DFT results

In experiments on HfO2 (phase not stated), the electron affinity is 2.5 eV. When monoclinic HfO2(010) surface (10.3-Å-thick slab) is calculated with HSE06@PBE, the electron affinity χ is 1.5 eV. When 3C-SiC(110) surface in F-43m (d_slab = 9.2 Å, hydrogen termination) is calculated with PBE, the electron affinity χ is 3.1 eV. We ran PBE on β-Y2Si2O7(110) surface (16.3-Å-thick slab) and found that its electron affinity χ is 2.1 eV. Experiment gives Si3N4 (amorphous) an electron affinity of 2.1 eV. We ran LAK on the (0001) surface of β-Si3N4 in P63/m (7.3 Å film) and found that its electron affinity χ is 3.5 eV. We ran r2SCAN on the (100) surface of KLaTi2O6 in I-42m (8.2 Å film) and found that its electron affinity χ is 3.7 eV. When ordered Cd0.5Zn0.5Te(11-20) surface in R3m (8.8-Å-thick slab) is calculated with PBEsol+D3(BJ), the electron affinity χ is 3.5 eV. When the (11-20) surface of MgZn4S5 in R3m (7.8 Å film) is calculated with LDA, the electron affinity χ is 3.5 eV. When Ga2O3 (C2/m) is measured, the electron affinity is 4 eV. When the (0001) surface of alpha-Ga2O3 in R-3c (9.0 Å film) is calculated with HSE06@PBE, the electron affinity χ is 3.7 eV.